Computed values

| crystal | space group | case | method | remark | vacuum work function [eV] |
|---|---|---|---|---|---|
| niobium disulphide (NbS₂) | P6̄m2 | two-dimensional structure, 4-layer slab | DFT (LDA) | - | 6.33 |
| (112̄0)-oriented Ga₂CuNi₃Zr₂ surface | P3m1 | 8.2-Å-thick slab | hybrid DFT (HSE06) | - | 4.21 |
| LuPtP | P-6m2 | (11-20) surface, 6.1 Å film | hybrid DFT (HSE06) | - | 4.25 |
| (1 1 0)-oriented GaCoRhHf surface | F4̄3m | 4.3-Å-thick slab | DFT (PBEsol) | doubtful | 4.21 |
| (0 0 1)-oriented MoNb₂ surface | I4/mmm | 14.6-Å-thick slab | DFT (PBEsol) | - | 3.86 |
| titanium(II) telluride (TiTe) | P4/nmm | two-dimensional structure, 2-layer slab | rVV10 | - | 3.91 |
| (0 1 0)-oriented InPt₂Sr₂ surface | C2/c | 5.9-Å-thick slab | GAM | - | 2.98 |
| (0 1 0)-oriented IrYGe surface | Pnma | 8.5-Å-thick slab | DFT (PBEsol) | - | 3.79 |
| (1 1 0)-oriented RhRuHf₂ surface | Fm3̄m | 6.8-Å-thick slab | hybrid DFT (HSE06) | - | 4.26 |
| Ag₅MgSr | - | (100) thin film, film thickness ~7 Å | hybrid DFT (HSE06) | doubtful | 3.87 |
| (1 1 0)-oriented AgPdSc₂ surface | Fm3̄m | 4.7-Å-thick slab | vdW-DF3-opt2 | - | 3.70 |
| (112̄0)-oriented CuAg₆ surface | R3̄m | 4.3-Å-thick slab | hybrid DFT (HSE06) | - | 4.25 |
| Sn₆AuPdSb₂ | - | (100) thin film, thickness: approx. 12 Å, indexing: ordered cell, substitution: Pb for outermost Sn | DFT (PBEsol) | - | 3.80 |
| (1 0 0)-oriented CuAgLa₂ surface | Pmn2₁ | 9.4-Å-thick slab | DFT (PBEsol) | - | 3.21 |
| (0 0 1)-oriented MnTa₂ surface | I4/mmm | 19.3-Å-thick slab | DFT (r2SCAN) | - | 4.38 |
| Ag₂BaGe₂ | - | (100) thin film, roughly 9 Å in thickness, outermost Ag sites occupied by Cu | DFT (LDA) | - | 3.44 |
| (1 0 0)-oriented Ga₂Ti₂Mg surface | P4/mbm | 6.9-Å-thick slab | DFT (r2SCAN) | - | 3.77 |
| Y2Sc2AlN5 | C2/m | (100) surface, 4.7 Å film | HSE12s | - | 3.33 |
| Ag3Te | P63/mmc | (10-11) surface, 10.6 Å film | OFR2 | - | 4.49 |
| ZrTi2Ru3 | P4/mmm | (110) surface, 6.6 Å film | DFT (PBEsol) | - | 4.52 |
| (1 0 0)-oriented MgYbGe surface | Pnma | 10.8-Å-thick slab | hybrid DFT (HSE06) | doubtful: this k-mesh is coarse for a metal | 1.98 |
| InAu₂ | - | (101) thin film, film thickness ~9 Å | DFT (r2SCAN) | - | 4.58 |
| (1 0 1)-oriented PdSr₂ surface | I4/mcm | 7.6-Å-thick slab | DFT (r2SCAN) | doubtful: the cell's symmetry or starting geometry may have kept it from a lower structure | 2.68 |
| (1 1 0)-oriented CuScY surface | I4mm | 9.4-Å-thick slab | r2SCAN+D3(BJ)-ATM | - | 3.04 |